a-InGaZnO₄ obtained at a quenching rate of 270 K ps⁻¹, H atom (of a hydroxyl; nearest O at 0.975 and 2.48 Å; its O has Ga at 1.93 Å (which has 4 O), In at 2.35 Å (6 O)) at interstitial H (charge +1; as a hydroxyl; nearest metals Ga at 2.4 Å, In at 2.6 Å, In at 2.8 Å, Zn at 2.9 Å and Ga at 3.1 Å) | DFT-r2SCAN (remark: such values missed their lab check, which had only other elements; a learned potential made the glass) | ²H NMR quadrupolar coupling parameter C_Q: 0.274 MHz | asymmetry parameter η of the electric field gradient tensor: 0.02